Simulation summary

KYbSiS4 (P21), at 300 K by r2SCAN => frequency below which heat is carried (50%) 32 cm-1, frequency below which heat is carried (90%) 62 cm-1
rhombohedral Al4B6O15 (R3), calculated at 300 K by r2SCAN => frequency below which heat is carried (50%) 91 cm-1, frequency below which heat is carried (90%) 197 cm-1